DFT results

Crystal & Space group & Theory & Remark & Enthalpy of mixing ΔH_mix from the Cm end members In2GaAs3 and Al2GaAs3 [meV/atom] \\
\hline
triclinic AlAs12Ga4In7 & P1 & DFT-r2SCAN & doubtful: it includes the strain energy of another functional's geometry & 4.748 \\